monoclinic AuI (gold(I) iodide) (space group No. 12) by rVV10 → mean interlayer d-spacing 6.310 Å
TaW2S3Se3 (space group Cm) by r²SCAN+D3(BJ) → mean interlayer d-spacing 6.215 Å
W2SnS4Se2 (space group Cm) by r²SCAN+D3(BJ) → mean interlayer d-spacing 6.220 Å
monoclinic VOF3 (vanadium(V) oxyfluoride) (space group No. 14) by r²SCAN+D3(BJ) → mean interlayer d-spacing 5.529 Å
monoclinic RhTeCl (space group No. 12) by r²SCAN+D3(BJ) → mean interlayer d-spacing 5.709 Å
monoclinic ScOI (scandium oxyiodide) (space group No. 12) by HSE06+D3 → mean interlayer d-spacing 9.838 Å
KOsOCl4 (space group C2/m) by r²SCAN+D3(BJ) → mean interlayer d-spacing 5.789 Å
monoclinic HfSeTe (space group No. 12) by r²SCAN+D3(BJ) → mean interlayer d-spacing 6.563 Å
α-zirconium diiodide (space group No. 11) by HSE06+D3 → mean interlayer d-spacing 7.641 Å
monoclinic In3BiSb2Te9 (space group No. 8) by r²SCAN+D3(BJ) → mean interlayer d-spacing 10.26 Å
monoclinic GeSbTe3 (space group No. 11) by r²SCAN+rVV10 → mean interlayer d-spacing 10.37 Å
monoclinic Sn3Ge2S5Se5 (space group No. 8) by r²SCAN+D3(BJ) → mean interlayer d-spacing 6.076 Å
Sb6S4Te5 (space group C2/m) by HSE06+D3 → mean interlayer d-spacing 10.04 Å
monoclinic TeS2 (tellurium disulfide) (space group No. 5) by HSE06+D3 → mean interlayer d-spacing 4.222 Å
PbCdBr2I2 (space group C2/m) by r²SCAN+D3(BJ) → mean interlayer d-spacing 6.653 Å
monoclinic TaHf3Se4Te4 (space group No. 8) by r²SCAN+D3(BJ) → mean interlayer d-spacing 6.586 Å